At the DD-r2SCANH with spin-orbit coupling level, ZnRh<sub>2</sub>O<sub>4</sub> (Fd-3m, no. 227) shows an E<sub>g</sub>^dir − E<sub>g</sub> (DD-r2SCANH) of 0.00 eV.
According to DFT-r2SCAN, Sc<sub>4</sub>O (Cmce, no. 64) (remark: the magnetic order is undecided) has a maximum local magnetic moment of 0.23 μB, a J<sub>s</sub> of 0.30 T, an absolute value of the spin polarization at E<sub>F</sub> of 50 % and an energy gain of the FM state over the most stable alternative spin configuration of 3 meV per magnetic atom.
According to DD-r2SCANH with spin-orbit coupling, CaSbF5 (Cc) has a calculated electronic band gap of 8.40 eV.
According to DFT-r2SCAN, Sr-gehlenite (Sr<sub>2</sub>Al<sub>2</sub>SiO<sub>7</sub>) (Cmm2, no. 35) has an incompressibility of 103 GPa.
Experimentally, PbTiO3 (P4mm) has a Young's modulus of 81 GPa (298 K). According to r2SCAN+rVV10, tetragonal PbTiO3 (P4mm) has a shear modulus of elasticity of 53 GPa and a Young's modulus of 132 GPa.
At the DFT-PBEsol level, Sr7Mg16CdP16 (P-3m1) shows a volumetric mass density of 2.98 g/cm³ and an energy relative to competing phases of 22 meV/atom.
At the r2SCAN+rVV10 level, the Ta<sub>8</sub>Ru(301) surface (I4/mmm, no. 139) shows an E<sub>surf</sub> of 3.01 J/m².
At the DFT-r2SCAN level, a dilute Cl solute in TaNb5C4 (C2/m) shows a heat of solution of chlorine on the carbon sublattice of 1.75 eV, a solution energy of Cl on the C site at saturation of 3.88 eV and a relaxation volume of Cl on the C site of 10.4 Å3.
According to DFT-HSE06, monoclinic Nb<sub>12</sub>WO<sub>33</sub> has a calculated direct band gap of 3.58 eV.
According to DFT-r2SCAN, Cs<sub>8</sub>Mg<sub>4</sub>CrO<sub>4</sub>(SeO<sub>4</sub>)<sub>7</sub>·24H<sub>2</sub>O (P1, no. 1) has a volumetric mass density of 2.94 g/cm³, an energy relative to competing phases of -2 meV/atom and an energy of cohesion of 3.78 eV per atom.
In the lab, GeO2 (P42/mnm) shows a band gap of 4.68 eV (rutile). At the an optimally tuned hybrid with spin-orbit coupling level, rutile GeO<sub>2</sub> (P4<sub>2</sub>/mnm, no. 136) shows a calculated electronic band gap of 4.57 eV.
According to r2SCAN+rVV10, the MgIn<sub>2</sub>GeN<sub>4</sub>(102) surface (I-42m, no. 121) has an E<sub>surf</sub> of 1.93 J/m².
Experiment gives Sb2Te3 (R-3m) a band gap of 0.3 eV (300 K). According to r2SCAN+rVV10, rhombohedral Sb<sub>2</sub>Te<sub>3</sub> (remark: without spin-orbit coupling) has a calculated electronic band gap of 0.29 eV.
At the DFT-r2SCAN level, V<sub>6</sub>CoIr (Pm-3, no. 200) shows a volume per atom of 12.9 Å3/atom.
According to DFT-r2SCAN, the TiGaAl<sub>2</sub>(111) surface (P4/mmm, no. 123) has an E<sub>surf</sub> of 0.87 J/m².
According to DFT-r2SCAN, the W<sub>24</sub>Mo<sub>7</sub>Sn(211) surface (Fm-3m, no. 225) has an E<sub>surf</sub> of 3.45 J/m².
At the r2SCAN+rVV10 level, Ba<sub>5</sub>YO<sub>6</sub> (C2/m, no. 12) shows an incompressibility of 86 GPa.
According to r2SCANh, Sn<sub>16</sub>TeS<sub>31</sub> (R3m, no. 160) has a calculated fundamental gap including spin–orbit effects of 1.63 eV, a volumetric mass density of 4.39 g/cm³ and an energy relative to competing phases of 11 meV/atom.
According to HSE06+D3, AgMgGaTe<sub>3</sub> (Cm, no. 8) has a volume per atom of 30.2 Å3/atom.
According to r2SCAN+rVV10, Ga<sub>2</sub>MoO<sub>6</sub> (P4<sub>2</sub>/mnm, no. 136) has a shear modulus of elasticity of 103 GPa and a Young's modulus of 268 GPa.
At the r2SCANh level, Hg<sub>3</sub>Cd<sub>8</sub>CrTe<sub>12</sub> (P1, no. 1) shows a volumetric mass density of 6.15 g/cm³ and an energy relative to competing phases of 37 meV/atom.
According to r2SCAN+rVV10, TiPdCu<sub>2</sub> (Pmmn, no. 59) has a volumetric mass density of 8.82 g/cm³, an energy relative to competing phases of 31 meV/atom, an energy of cohesion of 4.72 eV per atom and a DOS(E<sub>F</sub>) of 0.59 per eV per atom.
According to DFT-r2SCAN, the (121) surface of Fe4Co (I4/m) has a work function φ of 4.91 eV.
According to DFT-r2SCAN, a neutral vacant cadmium site (Va<sub>Cd</sub>) in Cd<sub>2</sub>OS (I-42d, no. 122) (under cadmium-rich conditions) has an E<sub>f</sub> of 3.87 eV.
At the DFT-r2SCAN level, the Sr<sub>2</sub>Ca<sub>4</sub>N<sub>3</sub>Cl<sub>3</sub>(10-14) surface (P-3m1, no. 164) shows an ionisation energy of 3.27 eV.
According to DFT-r2SCAN, the A15 Ti<sub>3</sub>Pd(211) surface (remark: on (211), next to Ti) has an E<sub>FS</sub>(H<sub>2</sub>S dissociation, adjacent fragments, r²SCAN) of -3.74 eV.
According to r2SCAN's bands and phonons, by Fröhlich's formula, scheelite CaWO<sub>4</sub> has a larger of the electron and hole Fröhlich coupling constants, using r2SCAN phonons of 5.4.
At the r2SCAN+rVV10 level, ZnIn2GeN4 (Pmn21) shows an E<sub>f</sub> of -0.25 eV per atom.
According to DFT-r2SCAN, ThFe<sub>4</sub>Co (P-6m2, no. 187) has a volumetric mass density of 9.39 g/cm³, an energy relative to competing phases of 64 meV/atom, an energy of cohesion of 4.91 eV per atom and a DOS(E<sub>F</sub>) of 0.63 per eV per atom.
According to r2SCAN, over all directions, Ge<sub>3</sub>TeSe<sub>2</sub> (P3m1, no. 156) has an average electron effective mass of 0.21 m_0.
At the DFT-r2SCAN level, the (010) surface of Ti5V (Amm2) (remark: on (010), C next to Ti, H to Ti and V) shows an E<sub>FS</sub>(CH<sub>4</sub> dissociation, adjacent fragments, r²SCAN) of -0.80 eV.
At the DFT-HSE06 level, NdMnO<sub>4</sub> (P2<sub>1</sub>/c, no. 14) (remark: 4f levels left out) shows a calculated direct band gap of 2.98 eV.